Computed values

We ran SG4 on Co2 Hf3 Rh1 [Cmmm] and found that its mean atomic volume is 15.7 Å³/atom.
We ran rVV10 on Hf6Co4Si3Ge3 [Amm2] (remark: doubtful: it includes the strain energy of another functional's geometry) and found that its energy of mixing ΔE_mix (reference states: Hf3Co2Si3 and Hf3Co2Ge3, both in space group Cmcm) is 8.939 meV atom⁻¹.
When Pd5PtCu4 [P2/m] is calculated with PET-OMat-S (machine-learned potential), the polycrystalline shear wave velocity is 2.198 km s⁻¹ and the ΘD (elastic) is 304.5 K.
When a freestanding sheet of ordered Hf0.5Zr0.5S0.5Se1.5 [Cm] (2-layer stack) is calculated with rVV10, the valence band maximum below the vacuum level is 5.84 eV.
When the point defect In_Sn (site 3 of 3) in Bi1 Se6 Sn5 [C2/m] (substituted fraction x = 1/20) is calculated with optB88-vdW (remark: doubtful: the cells may differ in a second way, such as a distortion that only some of them made, so their differences needn't come from the stated change), the electronic density of states near the Fermi level (within about 0.4 eV) is 0.285 states/eV per atom.
When the point defect S_C in B1 columbium carbide (substituted fraction x = 1/27) is calculated with DFT (PBEsol), the electronic density of states near the Fermi level (within about 0.4 eV) is 0.370 states/eV per atom.
We ran DFT (PBEsol) on the (0 0 1) face of Ca1 P1 Pt1 [P213] (t_film = 9.3 Å) and found that its work function is 3.97 eV.
When a sheet of In3GaTeSe3 [Pm] (1 layer) is calculated with rev-vdW-DF2, the ΔHf is -0.38 eV per atom.
When the (1 0 0) face of Ge1 Ir1 La1 N1 [P4/nmm] (t_film = 12.1 Å) is calculated with HSE06 hybrid DFT, the work function is 3.18 eV.
We ran HSE06 hybrid DFT on the point defect Si_C (site 3 of 3) in C4 O3 Ti8 [C2/m] (substituted fraction x = 1/8) and found that its electronic density of states near the Fermi level (within about 0.4 eV) is 0.311 states/eV per atom.
When the point defect Te_P in La1 P2 Pd4 [P42/mnm] (substituted fraction x = 1/8) is calculated with DFT (PBEsol), the electronic density of states near the Fermi level (within about 0.4 eV) is 0.619 states/eV per atom.
When the point defect Ar_i⁰ in Ca1 Ge2 Mn1 O7 [C2] (33-atom simulation cell) is calculated with HSE06 hybrid DFT, the largest displacement of a host atom is 2.233 Å.
When gallium monosulfide [C2/m] is calculated with MS1, the calculated smallest valence-to-conduction band gap at the same k-point is 2.342 eV. Experiment gives GaS (phase not stated) a smallest direct gap of 3.05 eV (single crystal, 77 K).
When the (10-10) surface of NiGaF6 [R-3] (4.2 Å film) is calculated with DFT (PBEsol), the γ_surf is 0.32 J m⁻².
When a neutral O vacancy (4-fold site) in BaNiSe2O8 [R-3] (36-atom cell, from the pure elements) is calculated with HSE06 hybrid DFT, the ΔEf is 1.47 eV.
We ran SG4 on the (10-10) face of Ge1 Si2 Ti6 [P-62m] (t_film = 5.9 Å) and found that its work function is 3.95 eV.